First-principles data

Formula; Symmetry; Functional; Phonon frequency ω of the mode with the highest Raman intensity [cm-1]; Strongest Raman peak area as % of total spectral area; Absolute Raman efficiency of the dominant peak [×10⁻⁹ per cm per sr]; Raman scattering efficiency dS/dΩ summed over all modes [×10⁻⁹ per cm per sr]; Average ion-clamped dielectric constant; lab value
chalcopyrite-type zinc germanium diphosphide; -; DFT-r2SCAN; 326; 46; 3200; 7100; 10.57; electronic permittivity 10.07 (chalcopyrite)
stannic selenide; I4̄2d; r2SCAN+rVV10 and r2SCAN; 172; 77; 12000; 16000; 6.97; SnSe2 (P-3m1): electronic permittivity 10.7 (in the basal plane, infrared reflectivity)
Ba4In2Te2Se5; P4/mbm; r2SCAN+rVV10 and r2SCAN; 157; 24; 1500; 6300; 6.29; -
Ca2ZrF8; I-42m; DFT-r2SCAN; 595; 40; 17; 42; 2.28; -
BaZrN₂; P4/nmm; DFT-r2SCAN; 713; 29; 840; 2900; 6.76; -
AgAlSiS₄; I4̄; DFT-r2SCAN; 296; 40; 510; 1300; 4.95; -
MnP4; Cc; DFT-r2SCAN; 374; 7; 1400; 19000; 16.89; -
SrAg₂SiS₄; I222; DFT-r2SCAN; 392; 42; 820; 2000; 5.74; -